Computed values

At the r2SCAN+U level, ScV₂O₆ [P1] (temperature: 300) (remark: without scattering by spins) shows a largest eigenvalue of κ_lat (r2SCAN+U, phonon BTE, T = 300 K) of 4.83 W/(m·K), an orientation-averaged κph at 300 K with all elements monoisotopic (Boltzmann transport, r2SCAN with a Hubbard U correction) of 4.12 W/(m·K), a lattice thermal conductivity along the a axis at 300 K from the Boltzmann transport equation with r2SCAN+U of 4.02 W/(m·K), a lattice contribution to the thermal conductivity along b at 300 K (Peierls–Boltzmann equation, r2SCAN with a Hubbard U correction) of 3.71 W/(m·K) and a r²SCAN+U Boltzmann transport lattice thermal conductivity κ_lat along [001] at 300 K of 4.57 W/(m·K). At the AMSET without the carriers' screening of phonons (r2SCAN's bands fitted to HSE06's, with spin-orbit coupling) level, AlSiCN [Pmn21] (temperature: 900, bands: hse06, carriers: holes, doping: 19) shows a hole mobility at 900 K (AMSET) of 11 cm²/(V s), a hole drift mobility along the second-best axis at T = 900 K from AMSET of 10 cm²/(V s), a Fröhlich scattering fraction for holes in the impurity-free crystal at 900 K of 90 %, an inverse hole lifetime due to polar phonons in the impurity-free crystal at 900 K of 170.2 per ps, a μh (p = 10¹⁹ cm⁻³, 900 K, AMSET) of 8 cm²/(V s) and an AMSET electrical conductivity at 900 K for a hole concentration of 10¹⁹ cm⁻³ of 14 S/cm. According to r2SCAN, CdZnSn₂Sb₄ [I4̄] has a density of 5.63 g/cm3, a ΔE vs. competing phases of 4 meV/atom, a cohesive energy Ec of 2.50 eV/atom and a density of states at the Fermi energy of 0.00 per eV per atom. According to r2SCAN+D4, TiSeCl [Pnma] has a density of 4.05 g/cm3, a ΔE vs. competing phases of 42 meV/atom and a density of states at the Fermi energy of 0.25 per eV per atom. At the r2SCAN level, Sr₂CuGaO₃S [P4/nmm] shows a phonon thermal conductivity κph in the direction where it is highest, from the Boltzmann equation with r2SCAN at 300 K of 3.52 W/(m·K). At the r2SCAN level, a (101̄0)-oriented surface of YAl₃Ge₃ [P6₃mc] (remark: perhaps lowered by a distortion) shows a surface energy of 0.82 J m-2. At the HSE06 level, NaAgPdSe2 [C2/m] shows a theoretical Eg (direct) of 1.90 eV. At the PBEsol level, Nd2Rh3Al9 [Cmcm] shows a shear modulus μ of 78 GPa and a Young modulus of 192 GPa. At the r2SCAN+rVV10 level, Th5Ge4Te [Immm] shows a ΔEf of -1.01 eV/atom. At the r2SCAN level, Nb₆GeC₃ [P2₁/m] shows a mean imaginary relative permittivity ε″ due to interband transitions in the 800–2500 nm range of 44.3, a volume-normalized absorption cross-section of a small spherical particle in water, averaged over λ = 700–1350 nm of 4.4 μm² per μm³ and a volume-normalized absorption cross-section of a small spherical particle in water, averaged over λ = 400–700 nm of 13.1 μm² per μm³. According to r2SCAN, chalcopyrite cadmium germanium phosphide [I4̄2d] has a density of 4.57 g/cm3, a ΔE vs. competing phases of -18 meV/atom and a cohesive energy Ec of 3.10 eV/atom. In the lab, CdGeP2 (I-42d) shows a density of 4.48 g/cm³ (chalcopyrite). According to DD-RSH-CAM with spin-orbit coupling, strontium thiogallate (SrGa₂S₄) [Cccm] has a theoretical band gap of 4.70 eV. When SrGa2S4 (orthorhombic, Fddd) is measured, the band gap is 4.4 eV. At the r2SCAN level, a (111̄)-oriented surface of NiTeO₄ [P2₁/c] shows an IP of 7.15 eV. According to r2SCAN, LiHfON [I41md] has a r2SCAN high-frequency relative permittivity of 5.34. According to Eliashberg theory (on r2SCAN's linear response, with PBEsol's spin-orbit correction), In3SbSe2 [I4/mmm] has a r2SCAN electronic specific heat coefficient γ, including any spin-orbit correction of 8.31 mJ/(mol K²), an anisotropic Migdal–Eliashberg critical temperature Tc (r²SCAN, SOC-corrected where applicable) of 3.4 K, an electron-phonon coupling parameter λel-ph of 0.74, an isotropic Eliashberg Tc (r2SCAN, SOC-corrected where applicable) of 3.2 K, a relative spread of the superconducting gap over the Fermi surface (r2SCAN, with any SOC correction) of 52 % and a r2SCAN London penetration depth λL in the clean limit, including any SOC correction of 49 nm. At the r2SCAN level, V₅ZnGa₄ [P4/mmm] shows a shear modulus μ of 55 GPa and a Young modulus of 143 GPa.